bare RuAl(110), Al atom (in C2H6Al; bonded to 2 C, and to 2 Ru of the surface) of reacted AlMe2Cl (split into C2H6Al (on Ru) and Cl (on Al and Ru)), coverage 1.00 per nm² | r²SCAN ΔSCF on r²SCAN+rVV10 geometries (remark: its lab check passed, but had no case like this; its calibration, in a metal, may not carry over; other products may be lower) | binding energy of the Al 2p3/2 photoemission line (zero at the Fermi level, calibrated using one measured line) 72.59 eV
amorphous ternary oxide containing gallium and zinc in a mole ratio of 1 to 5, Zn atom (neighbours O at 1.93, 1.93 and 2.01 Å; H at 1.78 Å; nearest metal Zn at 2.71 Å; 1.78 Å from the defect) at an O vacancy holding one H (charge +1; as H on metal; the missing O was bonded to 4 Zn; nearest metals Zn at 1.8 Å, Zn at 1.9 Å, Zn at 1.9 Å, Zn at 2.7 Å and Ga at 3.8 Å) | LAK ΔSCF on r²SCAN geometries (remark: not checked against measurements; a learned potential made the glass; without the cell's charged background, about 0.2 eV higher per unit of positive charge) | E_B(Zn 2p) − ⟨E_B(Zn 2p, defect-free film)⟩ 0.51 eV
α-quartz SiO2 (space group P3_221), C_i, charge -1, spin 1/2, about C1 symmetry, nucleus: O with 2 Si at 1.60 to 1.63 Å, 2.83 Å from the atom with the most spin | HSE06 | a_iso(¹⁷O) -10.8 MHz | electron–nuclear dipolar coupling constant T for ¹⁷O (A∥ = A_iso + 2T) -1.95 MHz | oxygen-17 quadrupole coupling constant (QCC) -5.01 MHz | nuclear quadrupole coupling asymmetry η 0.28 | net unpaired spin inside the atomic Voronoi polyhedron 0.014 electrons | PAW-sphere s spin population of the atom 0.001 electrons
Si (space group Fd-3m), 90° Shockley partial dislocation, Burgers vector 1/6⟨112⟩, line along ⟨110⟩, glide plane (111), core structure: glide set, with the single-period reconstruction, dipole array with cores 19 Å apart | HSE06 on r²SCAN geometries (remark: the same calculation in r2SCAN missed its lab check) | relative core energy ΔE_core (vs the r2SCAN ground-state core) 0.059 eV/Å
HI(ads) + O(ads) → OH(ads) + I(ads) on Si-terminated Mo3Si(110) | harmonic transition-state theory on RPBE//rev-vdW-DF2 | lg(k_f/s⁻¹) at 200 °C, site-normalised, unit coverages 12.5 | lg(k_f/s⁻¹) at 300 °C, site-normalised, unit coverages 12.5 | lg(k_f/s⁻¹) at 400 °C, site-normalised, unit coverages 12.5 | log10 of the reverse rate constant in s⁻¹ at 300 °C, per site at unit coverages 2.1
gaseous MnCl, name: manganese monochloride | B2GP-PLYP-D3(BJ)//ωB97X-D3(BJ) (remark: not checked against measurements) | vertical ionization energy 7.96 eV | adiabatic ionisation potential (AIP) 7.85 eV | vertical electron affinity (VEA) 1.27 eV | adiabatic EA 1.36 eV | vertical detachment energy (VDE) of the anion 1.44 eV
H-covered AlN(0001), reaction Al(CH3)3(g) + H* → Al(CH3)2* + CH4(g) (exchange with a surface group; the molecule's C atom bonds to the surface group's H atom, and the rest of the molecule stays on the surface) at a surface Al atom, H on three top atoms in four, 1.00 nm² cell | r²SCAN+rVV10 (remark: other bonds change too) | transition-state interatomic distance of the C–H bond made in the reaction 1.57 Å | TS bond length of the Al–C bond that is cleaved 2.15 Å | TS bond length of the Al–H bond that is cleaved 2.07 Å | lower-bound estimate of the transition structure's imaginary frequency 1279 cm^-1
MgO, C_i, ground-state configuration along the migration path | r2SCAN (remark: the supercell may bias an open shell's anisotropy; not checked against measurements) | algebraically smallest eigenvalue of P_ij, the elastic dipole tensor, in the 0 charge state (positive if the crystal expands) 15.8 eV | second-largest principal component of the elastic dipole tensor for charge state 0 (positive if the defect expands the lattice) 15.8 eV | elastic dipole tensor, max. principal value (q = 0, > 0 for expansion) 24.5 eV
ZrN (space group Fm-3m), Ni diffusing interstitially | r2SCAN | nickel Bader net charge in the minimum-energy state 0.18 e | magnetic moment of the nickel atom in the minimum-energy configuration 0.0 μ_B | ground-state relaxation volume 14.4 Å³ | nearest nickel-nitrogen separation in the lowest-energy state 2.02 Å | nearest nickel-zirconium separation in the lowest-energy state 2.28 Å
one Zn atom on a free-standing trigonal-prismatic (1H) WS2 monolayer missing one S atom from its upper face | rev-vdW-DF2 on r²SCAN+rVV10 geometries (remark: the same calculation in r2SCAN+rVV10 missed its lab check) | binding energy at the global-minimum site with respect to the free atom, positive if bound 0.05 eV | transition-state energy relative to the isolated atom, for passage through the sheet 5.58 eV | energy relative to an adatom on the pristine sheet at its deepest site 0.10 eV | energy of the penetration transition state referenced to the adatom on the pristine sheet 5.72 eV
AbC AcB-stacked antiparallel bilayer SnSe2, under 2 GPa of vertical compressive stress, atomic planes lettered upward, capitals mark anions | r²SCAN+rVV10 (remark: not checked against measurements) | vertical separation between the closest atomic planes of neighboring layers 2.805 Å | potential step ΔV (upper minus lower vacuum) 33.7 mV | rigid-layer shear (C) mode frequency 22.9 cm^-1 | rigid-layer breathing mode frequency 37.4 cm^-1 | change in average atomic-site electrostatic potential from the bottom layer to the top layer 36.4 mV | electron transfer between the layers (positive when the upper layer gains electrons) -1.01 ×10¹² cm⁻²
gas-phase dissociative ionization e⁻ + MgCl(SMe) → MgCl + SMe⁺ + 2 e⁻ | B2GP-PLYP-D3(BJ)//ωB97X-D3(BJ) (remark: not checked against measurements) | thermochemical threshold at 0 K 12.24 eV
IrGa2 (space group Cmcm), r2SCAN-optimized geometry with lattice parameters a < c < b | r²SCAN + Boltzmann transport with a constant mean free path (remark: this method missed its lab check; the mean Hall coefficient's sign depends on the scattering that is assumed; so anisotropic that a polycrystal's value can lie far from the mean) | ordinary Hall effect (OHE) coefficient in a weak a-axis magnetic field at 295 K (negative for electrons) -4.60 ×10⁻¹⁰ m³/C | low-field ordinary Hall constant at 295 K for a field applied along the b direction (positive if hole-like) 2.88 ×10⁻¹⁰ m³/C | normal Hall coefficient at 295 K in a weak magnetic field parallel to c (negative for n-type conduction) 2.67 ×10⁻¹⁰ m³/C | directionally averaged low-field Hall coefficient R_0 at T = 295 K 0.319 ×10⁻¹⁰ m³/C
Si(001) with an overlayer of SiO2 (model 2), O atom (bonded to 2 Si at 1.62 to 1.63 Å with an angle of 149°; 3.3 Å from the defect's centre; 0.6 Å into the amorphous SiO2 from the interface) at a Si dangling bond (backed by three Si, a centre of the Pb family) (charge 0; spin moment 1 μB; 1.1 Å into the Si from the interface) in a stack | r²SCAN ΔSCF on HSE06 geometries (remark: atoms' shifts narrowly missed their lab check; one small model of the interface; the mean of any spin-split line) | oxygen 1s binding energy minus its average over the interior of the amorphous SiO2 lacking the defect -1.05 eV
CaBe2Ge2-type SrPd2Sb2, relaxed using the r2SCAN functional | HSE06 | ρλ along the a axis at constant λ 14.2 ×10⁻¹⁶ Ω m² | (ρ₀λ)_c, constant mean free path 52.7 ×10⁻¹⁶ Ω m² | resistivity-mean free path product ρλ in the constant-λ approximation (from the orientationally averaged conductivity) 18.8 ×10⁻¹⁶ Ω m²
the gas-phase ion-pair formation e⁻ + Ru(CO)4(N2) → Ru(CO)3(N2)⁻ + CO⁺ + e⁻ | ωB97M-V//ωB97X-D3(BJ) (remark: not checked against measurements; far from the other functionals) | thermochemical threshold at 0 K 13.98 eV
vitreous MgAl2O4, reaction Mg-O + H2O → Mg-OH + H-O of one molecule with one Mg-O bond, one representative site: d(Mg–O) = 2.05 Å, attacked Mg neighbors 5 O, leaving O neighbors 3 Al + 1 Mg, ∠Mg–O–X = 96°, 111°, 114° from this bond | rev-vdW-DF2 on r²SCAN+rVV10 geometries (remark: barely checked against measurements; a learned potential made the glass; other bonds change too; probably about 0.2 eV too low, to judge by coupled cluster on molecules; the search is unsure in glasses with a metal; includes the molecule's move from another atom, where it may react more easily; next to no barrier is left with zero-point energy; the attacked bond doesn't fully break) | transition-state energy above the molecule's lowest state beside the bond 0.01 eV
GaN, Rh_Ga, N↑ − N↓ equivalent to 2 μB at q = 0 and 3 μB at q = -1 | HISS + one-dimensional multiphonon theory with HSE06 coupling (remark: from an extrapolated curve; other routes probably dominate; depends on where the coupling is taken; such values missed their lab check badly, and real capture can be far faster) | hole capture cross-section σ_p at 300 K via direct multiphonon emission, defect charge q = -1 before capture 9.1e-22 cm²
reaction TiCpNCl2* → TiCpNCl* + Cl* on N/Ti-terminated TiN(100) | rev-vdW-DF2 (remark: this method missed its lab check) | energy barrier for the surface reaction from the adsorbed initial state 0.53 eV
Al (space group Fm-3m), N_i | PBEsol (remark: not checked against measurements) | ΔE_f relative to the most stable N site 0.00 eV
loss of one F atom from adsorbed AlH(CH3)F to the Al/Ir-terminated IrAl(110) surface, leaving AlH(CH3)* and F* | harmonic transition-state theory on r²SCAN+rVV10//rev-vdW-DF2 (remark: the same calculation in rev-vdW-DF2 missed its lab check on barriers; a bond is so stretched that an adsorbate may be little more than its pieces; the saddle has no imaginary mode on a rigid slab) | base-10 logarithm of the forward reaction rate constant in s⁻¹ at 200 °C 1.8 | base-10 logarithm of the forward reaction rate constant in s⁻¹ at 300 °C 3.8 | base-10 logarithm of the forward reaction rate constant in s⁻¹ at 400 °C 5.2 | log10 of the reverse rate constant in s⁻¹ at 300 °C, per site at unit coverages 11.9
amorphous WO3 with an OH density of 4.1 nm⁻², as a model of native W oxide, reaction Hf(NMe2)4 → HfC8H24N4(H2)* (in which the surface's O-H bond parts, with what it took from the surface in brackets; Hf(NMe2)4 = tetrakis(dimethylamido)hafnium), surface cell area 1.46 nm² | rev-vdW-DF2//r²SCAN+rVV10 (remark: not checked against measurements; one patch of a glass that a learned potential made) | reaction energy before product desorption, relative to the separated reactants -3.10 eV
tantalum adatom on molybdenum (110) | transition-state theory on PBEsol with r²SCAN+rVV10's prefactor (remark: the same calculation in r2SCAN+rVV10 missed its lab check on barriers) | hop frequency per pathway in the easiest direction at 25 °C 1300 s⁻¹ | hop frequency per pathway in the easiest direction at 100 °C 82000 s⁻¹ | hop frequency per pathway in the easiest direction at 250 °C 9.6e+06 s⁻¹ | hop frequency per pathway in the easiest direction at 400 °C 1.3e+08 s⁻¹
gaseous MoCp2Br, name: bromobis(cyclopentadienyl)molybdenum | ωB97M-V//ωB97X-D3(BJ) (remark: not checked against measurements; spin-contaminated) | vertical ionization energy 6.41 eV